Calculated properties

Task: estimate the DFT (r2SCAN) result for Zr2Mn4Ga3C3 [C2/c].
Answer: DOS at the Fermi level 0.34 per eV per atom

Task: estimate the r2SCAN+rVV10 result for monoclinic K5BaI6 [No. 12].
Answer: DOS at the Fermi level 0.44 per eV per atom

Q: What does DFT (r2SCAN) give for orthorhombic Sr2Mg3Zn6 [No. 65]?
A: The DOS at the Fermi level is 0.48 per eV per atom.

Task: estimate the DFT (r2SCAN) result for CaPd3S4 [Pm-3n].
Answer: DOS at the Fermi level 0.038 per eV per atom

Task: estimate the DFT (r2SCAN) result for monoclinic BaAuGa11 [No. 12].
Answer: DOS at the Fermi level 0.34 per eV per atom

Q: What does DFT (r2SCAN) give for monoclinic Ag2Zn2Al [No. 15]?
A: The DOS at the Fermi level is 0.22 per eV per atom.

Task: estimate the DFT (r2SCAN) result for L12 U3Si.
Answer: DOS at the Fermi level 1.68 per eV per atom

Task: estimate the DFT (r2SCAN) result for tetragonal ScHfSb [No. 139].
Answer: DOS at the Fermi level 0.92 per eV per atom